First-principles data

a (100)-oriented UBiTe surface (P4/nmm) (4.3 Å film) was studied in PBEsol, where its DOS within ~0.2 eV of E$_F$ equals 2.571 states/eV per atom, its spin polarisation near the Fermi level equals 94.94 % and its largest local spin magnetic moment μ$_{spin}$ equals 2.483 Bohr magnetons.
Within PBEsol, the (100) surface of Sc3Se2S (Immm) (9.4 Å film) is found to have a DOS within ~0.2 eV of E$_F$ of 0.683 states/eV per atom.
a (110)-oriented Sr$_3$YZn$_4$ surface (P4/mmm) (7.9 Å film) was studied in HISS (remark: doubtful), where its DOS within ~0.2 eV of E$_F$ equals 0.765 states/eV per atom.
a (110)-oriented NbRu$_3$Ge$_2$ surface (P4/mmm) (4.2 Å film) was studied in PBEsol, where its DOS within ~0.2 eV of E$_F$ equals 1.048 states/eV per atom.
a (001)-oriented HfPdAu$_2$ surface (Pmmn) (20.0 Å film) was studied in HSE06, where its DOS within ~0.2 eV of E$_F$ equals 0.353 states/eV per atom.
The (11-20) surface of PdNi5 (P-6m2) (6.3 Å film) was studied in N12, where its DOS within ~0.2 eV of E$_F$ equals 1.638 states/eV per atom, its spin polarisation near the Fermi level equals -75.10 % and its largest local spin magnetic moment μ$_{spin}$ equals 0.703 Bohr magnetons.
Sc$_5$In$_2$Al (I4/mmm) was studied in HSE06, where its DOS within ~0.2 eV of E$_F$ equals 0.695 states/eV per atom.
Within HSE06, the (110) surface of TaCo (Cmcm) (12.7 Å film) is found to have a DOS within ~0.2 eV of E$_F$ of 0.629 states/eV per atom.
LaRuAsO (P4/nmm) was studied in v2-sregTM, where its DOS within ~0.2 eV of E$_F$ equals 0.276 states/eV per atom.
a (101)-oriented Ba$_5$Ag surface (P4/mmm) (8.1 Å film) was studied in r2SCAN+SOC, where its DOS within ~0.2 eV of E$_F$ equals 1.883 states/eV per atom.
A (0001) slab of HfTa$_2$Nb$_2$ (about 10 Å thick (on the ordered crystal's own axes), with Ti for the outermost Ta) was studied in HSE06, where its DOS within ~0.2 eV of E$_F$ equals 0.812 states/eV per atom, its spin polarisation near the Fermi level equals 1.43 % and its largest local spin magnetic moment μ$_{spin}$ equals 1.456 Bohr magnetons.
CaLa$_2$Pt$_2$ (P4/mbm) was studied in r2SCAN+SOC, where its DOS within ~0.2 eV of E$_F$ equals 0.764 states/eV per atom.